Simulation summary

Ga2Te5 (I4/m) (+1.5% uniaxial strain parallel to [100]) was studied in MACE-MPA-0 (machine-learned potential) (remark: without LO-TO splitting), where its top zone-centre optical mode equals 204 cm-1.
Within BEEF-vdW, Sr2CaAlN3 (P4/mmm) is found to have a frequency of the lowest Γ-point optical mode (negative values denote imaginary frequencies) of 72.07 cm-1.